| crystal | space group | case | functional | 555 nm reflectivity contrast between light polarizations [points] |
|---|---|---|---|---|
| CaTh3P4 | Pm-3m | - | r2SCAN meta-GGA | 0 |
| B1 InSe | - | - | r2SCAN+rVV10 | 0 |
| Mg$_{13}$GeO$_{12}$ | P4/nmm | - | r2SCAN meta-GGA | 19 |
| Cs$_3$Ge | P1 | wavelength: 555, thickness: 200 | r2SCAN meta-GGA | 4 |
| PtK$_4$Rb$_4$ | I4/m | - | r2SCAN meta-GGA | 27 |
| Ti$_2$Mg$_{15}$O$_{14}$NF$_4$ | Pm | - | r2SCAN meta-GGA | 15 |
| GaMg$_9$O$_8$ | P-3m1 | - | r2SCAN meta-GGA | 31 |
| Y$_3$CaTe$_4$ | Pm-3m | - | r2SCAN meta-GGA | 0 |
| Li3Ti4O8 | P-4m2 | wavelength: 555, thickness: 200 | DFT (PBEsol) | 24 |
| Sc7Ti2TaN10 | P2/m | - | r2SCAN meta-GGA | 4 |
| Al$_3$HfC$_3$ | P6$_3$/mmc | - | r2SCAN meta-GGA | 20 |
| Ca2Th4P5 | I4/mmm | - | r2SCAN meta-GGA | 1 |
| CuS | F-43m | - | r2SCAN meta-GGA | 0 |
| Ti7O8N3 | C2/m | - | r2SCAN meta-GGA | 5 |
| Cu$_7$S$_3$Cl$_4$ | R3 | - | r2SCAN meta-GGA | 2 |
| Mo$_2$W$_2$TlNa$_2$O$_{12}$ | P4$_2$/nnm | - | r2SCAN meta-GGA | 0 |